Calculated properties

| compound | system | functional | remark | ΔE$_{min}$ of the bound states found relative to the separated reactants [eV] | ΔE$_{rxn}$ from the most strongly bound state found to the separated products [eV] |
|---|---|---|---|---|---|
| F-covered monoclinic HfO$_2$(-111), 18.3 F atoms/nm² | ligand transfer F* + Al(CH3)3 → CH3* + AlF(CH3)2, which hands CH3 to a top Hf atom (originally bonded to 5 F and 3 O), 1.31 nm² supercell | ωB97M-V//r²SCAN+rVV10 | not checked against measurements; the starting site has a lower form; the surface is metastable, as it has a lower form | -1.74 | 1.92 |
| CdF2(111) | ligand transfer F* + BCl3 → Cl* + BFCl2, which hands Cl to a top Cd atom (originally bonded to 7 F), 1.50 nm² cell | rev-vdW-DF2//r²SCAN+rVV10 | not checked against measurements | -2.58 | 1.29 |